DFT results

Compound	Symmetry	Functional	Remark	Formation energy [eV/atom]	measured
Sn₂Tl₂Al₂La₃	Cm	r²SCAN	-	-0.59	-
Nb₄Li₃CsS₁₂	Im-3	r²SCAN	-	-1.11	-
In₂Te₅(II)	C2/c	PET-MAD-S 1.6+D3(BJ) (machine-learned potential)	-	-0.32	In2Te5 (phase not stated): formation enthalpy = -175.3 kJ/mol (298.15 K)
AlAuTa₂	P4mm	GGA-PBEsol	-	-0.17	-
Al₂GaSc₃N₆	Cm	PET-MAD-S 1.6 (machine-learned potential)	-	-1.58	-
Ni₅Ir	P-62m	MACE-MPA-0 (machine-learned potential)	-	0.01	-
Sr₃As₂P	P-62m	BEEF-vdW	doubtful: it includes the strain energy of another functional's geometry	-1.10	-
InPt₄	Imma	r²SCAN	-	-0.29	-
Pb7S5Se2	P-1	SG4	doubtful: it includes the strain energy of another functional's geometry	-0.49	-
AgNCO	P2₁/m	r2SCAN+D4	doubtful: it includes the strain energy of another functional's geometry	-0.32	formation enthalpy = -0.2473 eV/atom (cyanate)
AgInSe2	R-3m	OFR2	doubtful: it includes the strain energy of another functional's geometry	-0.41	AgInSe2 (I-42d): formation enthalpy = -241.8 kJ/mol
InPd₃Hf₂	P-3m1	GGA-PBEsol	-	-0.68	-
PdRbCsS₂	Imm2	GGA-PBEsol	-	-0.94	-
Al₈Au₄PtAg₃	P1	MS1	doubtful: it includes the strain energy of another functional's geometry	-0.46	-
SnZrO₄	C2/c	GGA-PBEsol	-	-2.57	-
AgTaO3	P4/mbm	r²SCAN	-	-2.25	-
La3AuAg3	Imm2	vdW-DF-cx	doubtful: it includes the strain energy of another functional's geometry	-0.32	-
In₈P₃Sb₅	Cm	GGA-PBEsol	-	-0.08	-
SnPb₃S₃Se	R3m	HSE06	-	-0.52	-
Ga₈N₃P₃Sb₂	Cm	HSE06	-	-0.11	-
SnHgLa₄Ag₂	Pmmm	OFR2	-	-0.47	-
AlGa₂BAs₄	Cm	r2SCAN+rVV10	-	-0.28	-
Bi₂ScSe₄Cl	C2/m	GGA-PBEsol	-	-0.89	-
GaReSi	P4/nmm	r2SCAN+rVV10	doubtful: it includes the strain energy of another functional's geometry	-0.36	-
Ir₂Te₃	Pbcn	r²SCAN	-	-0.28	-
Hf₄GeSi	I422	PET-OMat-S (machine-learned potential)	-	-0.69	-
Mo₃BaSe₃	P6₃/m	r²SCAN	-	-0.98	-
MgZn2Cd3SeSTe4	Cm	r²SCAN	-	-0.71	-
In₆PAs₅	Cm	r²SCAN	-	-0.39	-
Co₄Se₃S₅	R3	GGA-PBEsol	-	-0.45	-
BiAgRb₂Cl₆	I4/m	r2SCAN+D3(BJ)-ATM	-	-1.59	-
SnInPt₂Ba	P2₁/m	SevenNet-0 (machine-learned potential)	-	-0.80	-